MnNi₃Zn₂ (space group P3̄m1), Al-on-Ni substitution (AlNi) (next to 1 Mn and 7 Zn), 1 in 18 / PBEsol (remark: doubtful) / total magnetic moment per cell 25.15 μ_B